Q: What does r²SCAN give for Sr<sub>2</sub>Ru<sub>3</sub>O<sub>8</sub> [C2/m, #12]?
A: The density is 5.60 g/cm³, the energy above competing phases is 39 meV/atom and the cohesive energy is 5.29 eV/atom.

Q: What does the Bethe-Salpeter equation for an X-ray absorption spectrum (on r2SCAN's bands) give for olivine-type LiScSiO<sub>4</sub> (remark: at one of O's 3 sites)?
A: The cross-section at the first peak of the O K edge by the Bethe-Salpeter equation is 1.19 Mb.

Q: What does Boltzmann equation in r2SCAN, with In's mass set to 45 give for Sc3InS6 [R3] (temperature: 300, mass of: In, mass: 45.0)?
A: The mean lattice thermal conductivity at 300 K by the Boltzmann equation in r2SCAN, with one element's mass changed is 4.22 W/(m K), the lattice thermal conductivity in its best direction at 300 K by the Boltzmann equation in r2SCAN, with one element's mass changed is 4.88 W/(m K), the lattice thermal conductivity in its worst direction at 300 K by the Boltzmann equation in r2SCAN, with one element's mass changed is 3.89 W/(m K), the ratio of the best direction's lattice thermal conductivity to the worst's at 300 K by the Boltzmann equation in r2SCAN, with one element's mass changed is 1.26, the mean lattice thermal conductivity with one isotope of each element at 300 K by the Boltzmann equation in r2SCAN, with one element's mass changed is 4.23 W/(m K) and the mean width of the phonons, as a share of their frequency, at 300 K by the Boltzmann equation in r2SCAN, with one element's mass changed is 2.12 %.

Q: What does r²SCAN give for Mn2SiO4 [I-42d]?
A: The net moment is 0.00 μB per atom.

Q: What does r²SCAN give for Pt<sub>2</sub>B [P6<sub>3</sub>/mmc, #194]?
A: The net moment is 0.00 μB per atom.

Q: What does DD-RSH-CAM with spin-orbit coupling give for defect chalcopyrite ZnGa<sub>2</sub>Se<sub>4</sub>?
A: The computed excess of the least direct gap over the band gap by DD-RSH-CAM is 0.00 eV.

Q: What does r2SCAN+rVV10 give for Cu<sub>2</sub>ZnGeTe<sub>3</sub>Se [Cm, #8]?
A: The width of the hyperbolic range of photon energy is 0.00 eV, the chroma C* is 5, the lightness L* is 62, the redness a* is -3, the yellowness b* is -3 and the share of sunlight that a flat surface absorbs is 67 %.

Q: What does r2SCAN, for the best-conducting or the mean polarisation give for LiMgZr [P4/nmm, #129]?
A: The energy of the lowest plasmon for the best-conducting or the mean polarisation is 12.36 eV.

Task: estimate the r2SCAN, for the best-conducting or the mean polarisation result for YScSe<sub>2</sub> [R3m, #160] (remark: above a zero of ε1 at 0.23 eV that is too damped to count).
Answer: energy of the lowest plasmon for the best-conducting or the mean polarisation 17.61 eV

Q: What does r²SCAN give for thiospinel NiCo<sub>2</sub>S<sub>4</sub>?
A: The energy of formation is -0.54 eV per atom.

Q: What does r²SCAN give for ordered ScSe<sub>0.8</sub>S<sub>0.2</sub> [R-3m, #166]?
A: The density is 4.81 g/cm³, the energy above competing phases is 19 meV/atom, the cohesive energy is 5.21 eV/atom and the states at Fermi level is 0.62 per eV per atom.

Q: What does HSE06 give for CaNb2O6 [Pbcn]?
A: The lattice thermal conductivity along a at 600 K by the Boltzmann equation in HSE06 is 1.88 W/(m K), the lattice thermal conductivity along b at 600 K by the Boltzmann equation in HSE06 is 1.77 W/(m K), the lattice thermal conductivity along c at 600 K by the Boltzmann equation in HSE06 is 3.22 W/(m K), the free path beyond which half of the heat is carried at 600 K by the Boltzmann equation in HSE06 is 7.5 nm, the mean lattice thermal conductivity with one isotope of each element at 600 K by the Boltzmann equation in HSE06 is 2.31 W/(m K) and the share of the heat-carrying phonons' scattering that is by four-phonon collisions at 600 K by the Boltzmann equation in HSE06 is 12.7 %.

Q: What does r²SCAN give for Cs<sub>2</sub>In<sub>2</sub>(Te<sub>4</sub>O<sub>10</sub>)(TeO<sub>3</sub>)<sub>2</sub> [P-1, #2]?
A: The electronic permittivity by r2SCAN is 3.51.

Task: estimate the r2SCAN+U result for Sr2GdCu2NbO8 [I4/mcm].
Answer: net moment 0.00 μB per atom

Q: What does r²SCAN give for the BeAl<sub>2</sub>S<sub>4</sub> (114) surface [I-42m, #121]?
A: The surface energy is 0.70 J/m².

Q: What does anisotropic Eliashberg theory in r2SCAN give for KBa<sub>2</sub>Nb<sub>3</sub>O<sub>9</sub> [P-3m1, #164]?
A: The superconducting temperature by anisotropic Eliashberg theory in r2SCAN, with any correction for spin-orbit coupling is 0.0 K.